Calculated properties

Crystal & System & Method & Remark & NQCC C_Q for Ga-71 [MHz] \\
\hline
InGaZnO₄ (amorphous, quench rate = 3 K/ps) & Ga atom (bonded to 4 O; to 5 O without the defect; 3.67 Å from the defect) at interstitial H (charge -1; as a hydroxyl; nearest metals Ga at 2.4 Å, In at 2.5 Å, Zn at 2.6 Å, In at 2.6 Å and Ga at 3.5 Å) & LAK on r²SCAN geometries & such values missed their lab check; a learned potential made the glass; metals trap two of the electrons, and in HSE06 such forms are almost never as stable as charge +1; includes a lasting rearrangement of the glass & 21.9 \\